First-principles data

an isolated pair of neutral Ar and Sn atoms, lowest electronic state found, relative to the separate atoms / scalar-relativistic ωB97M-V (remark: not checked against measurements) / interatomic potential energy U(r) at r = 1.2 Å 72.12 eV / interatomic potential energy U(r) at r = 1.3 Å 50.00 eV / interatomic potential energy U(r) at r = 1.4 Å 34.53 eV / interatomic potential energy U(r) at r = 1.5 Å 23.76 eV / interatomic potential energy U(r) at r = 1.6 Å 16.33 eV / interatomic potential energy U(r) at r = 1.8 Å 7.718 eV
neutral Ge atom interacting with a neutral Os atom in vacuum, lowest state found, referenced to the free atoms / scalar-relativistic ωB97M-V (remark: not checked against measurements; lacks spin-orbit coupling, which matters here) / interatomic potential energy U(r) at r = 1 Å 181.9 eV / interatomic potential energy U(r) at r = 1.1 Å 114.0 eV / interatomic potential energy U(r) at r = 1.2 Å 71.95 eV / interatomic potential energy U(r) at r = 1.3 Å 45.24 eV / interatomic potential energy U(r) at r = 1.4 Å 27.67 eV / interatomic potential energy U(r) at r = 1.5 Å 15.97 eV
neutral Li atom interacting with a neutral Ag atom in vacuum, lowest state found, referenced to the free atoms / scalar-relativistic r2SCAN (remark: not checked against measurements) / interatomic potential energy U(r) at r = 0.35 Å 832.9 eV / interatomic potential energy U(r) at r = 0.4 Å 584.2 eV / interatomic potential energy U(r) at r = 0.45 Å 420.3 eV / interatomic potential energy U(r) at r = 0.5 Å 310.0 eV / interatomic potential energy U(r) at r = 0.6 Å 179.9 eV / interatomic potential energy U(r) at r = 0.7 Å 110.3 eV
neutral Li atom interacting with a neutral Hg atom in vacuum, lowest state found, referenced to the free atoms / scalar-relativistic r2SCAN (remark: not checked against measurements) / interatomic potential energy U(r) at r = 0.9 Å 59.18 eV / interatomic potential energy U(r) at r = 1 Å 38.91 eV / interatomic potential energy U(r) at r = 1.1 Å 26.03 eV / interatomic potential energy U(r) at r = 1.2 Å 17.74 eV / interatomic potential energy U(r) at r = 1.3 Å 12.27 eV / interatomic potential energy U(r) at r = 1.4 Å 8.573 eV